DFT results

P2 adsorbed on Si-terminated C54-TiSi2(111) by rev-vdW-DF2 (remark: some starts fell apart, so it may be short-lived) → shortest bond from adsorbate P to surface Si 2.32 Å, shortest bond from adsorbate P to surface Ti 2.59 Å, P-P bond length within the adsorbate 2.23 Å
PH on Si-terminated Mo₅Si₃(110) by rev-vdW-DF2 (remark: some starts fell apart, so it may be short-lived) → shortest bond from adsorbate P to surface Si 2.28 Å, shortest bond from adsorbate P to surface Mo 2.40 Å, P-H bond length within the adsorbate 1.43 Å
PH₂ adsorbate on PtSi(011) with Si termination, indexed with axes b < a < c by rev-vdW-DF2 → shortest bond from adsorbate P to surface Si 2.27 Å, P-H bond length within the adsorbate 1.43 Å